* zinc-blende SnGe, (110) biaxial strain, ε = -2.25%: DFT (LDA) V/N 26.9 Å^3/atom
* NbNiCuIn in F-43m: DFT-PBEsol (remark: without LO-TO splitting) top zone-centre optical mode 189 cm^-1
* Ca2FeO3 in No. 71: DFT-PBEsol (remark: doubtful) largest single-site spin moment (m_max) 2.262 Bohr magnetons
* Be2STe in No. 122, (001) biaxial strain, ε = +1.2%: DD-RSH-CAM calculated bandgap energy 3.19 eV
* SrCaPd2Ga2 in P-3m1: WC DOS within ~0.2 eV of EF 0.602 states/eV per atom
* Ti4Zn in No. 139, (100) biaxial strain, ε = -1.2%: HSEsol V/N 15.9 Å^3/atom
* spinel MgAl2Se4: AM05 (remark: without LO-TO splitting) top zone-centre optical mode 367 cm^-1
* Mo2WRu3Ni6 in C2/m: rev-vdW-DF2 calculated bandgap energy 0.00 eV
* NiPtCu8 in No. 83, (001) biaxial strain, ε = +0.8%: PET-MAD-S 1.6 (machine-learned potential) wavenumber of the lowest-lying optical phonon at the Brillouin zone centre (negative if imaginary) 107.0 cm^-1
* Ag10CoNi in No. 139: PET-OMat-S (machine-learned potential) V/N 16.7 Å^3/atom
* BeZnPb2SbPAs2 in P1: DFT-r2SCAN DOS within ~0.4 eV of EF 0.101 states/eV per atom, highest Γ-point phonon frequency of the simulation cell 521.0 cm^-1, energy of mixing ΔE_mix (reference states: BeZnPb2P2As2 and BeZnPb2Sb2As2, both in space group P1) 12.54 meV per atom
* Lu3AuO6 in P-1: SevenNet-l3i5 (machine-learned potential) isotropic shear modulus μ (Hill approximation) 65.70 GPa, Hill-averaged Young's modulus 172.3 GPa, Poisson's ratio (Hill) 0.312, aggregate compressional wave velocity VP 4.803 km s⁻¹, polycrystalline shear wave velocity 2.512 km s⁻¹, θD^el 355.4 K
* Ta2Au2In in No. 139, at the lattice parameters of Ta2Rh2In: DFT-r2SCAN (ρλ)_c 15.98 10⁻¹⁶ Ω m²
* Cd3Ga3Bi3SeS2 in Cm: DFT (LDA) V/N 27.9 Å^3/atom
* IrAl5 in No. 47, (010) biaxial strain, ε = +1.6%: PET-OMAD-S (machine-learned potential) wavenumber of the lowest-lying optical phonon at the Brillouin zone centre (negative if imaginary) 108.5 cm^-1
* Ga3AlBi3N in Pmm2: r2SCAN+rVV10 DOS within ~0.2 eV of EF 0.300 states/eV per atom